clean m-ZrO2(-111), surface Zr atom (bonded to 7 O, and to F of the adsorbate; 1.4 Å below the adsorbate-free surface's top heavy atom) beside reacted CF2 (split into CF (on O and Zr) and F (on Zr)), θ = 0.75 nm⁻²
functional: r2SCAN ΔSCF on r2SCAN+rVV10 geometries
remark: its lab check passed, but had no case like this; its calibration, in a metal, may not carry over; other products may be lower; less sure for a transition metal in a compound
Zr 3d5/2 BE (vs. E_vac of the adsorbate-free surface, one-point calibration to experiment): 186.51 eV

α-cristobalite SiO2 (101) with silanol number αOH = 4.9 nm⁻² (single silanols), Zr atom (in a molecule with no bond to the surface; bonded to 3 N and 5 C) of intact adsorbed ZrCp(NMe2)3, θ = 0.61 nm⁻²
functional: HSE06 ΔSCF on r2SCAN+rVV10 geometries
remark: its lab check passed, but had no case like this; its calibration, in a metal, may not carry over; at best metastable, as a reacted form is lower; less sure for a transition metal in a compound
Zr 3d5/2 BE (vs. E_vac of the adsorbate-free surface, one-point calibration to experiment): 186.13 eV